Computed values

We ran DFT-r2SCAN on LaIrPtGa2 (P4/nmm) and found that its first-neighbor distance r(Ir–Ga) is 2.50 angstrom, its first-neighbor distance r(Pt–Ga) is 2.52 angstrom and its first-neighbor distance r(La–Ir) is 3.26 angstrom. When La4ScZn5 (No. 123) is calculated with DFT-r2SCAN, the smallest zinc–zinc separation d_min is 2.80 angstrom, the first-neighbor distance r(Sc–Zn) is 2.93 angstrom and the first-neighbor distance r(La–Zn) is 3.21 angstrom. When La6Bi2Te3Se (No. 12) is calculated with r2SCAN+rVV10, the first-neighbor distance r(La–Se) is 3.05 angstrom, the first-neighbor distance r(La–Te) is 3.22 angstrom and the first-neighbor distance r(La–Bi) is 3.23 angstrom. When Hf3O (R-3c) is calculated with DFT-r2SCAN, the first-neighbor distance r(Hf–O) is 2.24 angstrom. When C16H10O2S (P-1) is calculated with r2SCAN+rVV10, the first-neighbor distance r(C–H) is 1.08 angstrom, the first-neighbor distance r(C–O) is 1.22 angstrom, the smallest carbon–carbon separation d_min is 1.37 angstrom and the first-neighbor distance r(C–S) is 1.74 angstrom. We ran DFT-r2SCAN on Cs2LiBiF6 (Fm-3m) and found that its first-neighbor distance r(Li–F) is 2.17 angstrom, its first-neighbor distance r(Bi–F) is 2.28 angstrom and its first-neighbor distance r(Cs–F) is 3.15 angstrom. When Na2HAt (P4/nmm) is calculated with DFT-r2SCAN, the first-neighbor distance r(Na–H) is 2.29 angstrom and the first-neighbor distance r(Na–At) is 3.27 angstrom. We ran DFT-r2SCAN on Mg2Co3Sn (No. 166) and found that its smallest cobalt–cobalt separation d_min is 2.51 angstrom, its first-neighbor distance r(Co–Sn) is 2.58 angstrom and its first-neighbor distance r(Mg–Co) is 2.90 angstrom.